First-principles data

With GGA-PBEsol, we obtain for Ti3V3Ir2 in R32 an energy of formation of -0.55 eV per atom.

Calculations on alpha-manganese dioxide with r²SCAN (remark: not the ground state) yield a net moment of 1.00 μB per atom.

With r²SCAN+D3(BJ), we obtain for ordered HfSe<sub>2.5</sub>S<sub>0.5</sub> in Pm, No. 6 a theoretical band gap of 0.53 eV.

Calculations on Ti<sub>4</sub>AlC<sub>2</sub>O in P-6m2, No. 187 with r²SCAN yield a volume of 11.9 Å³ per atom.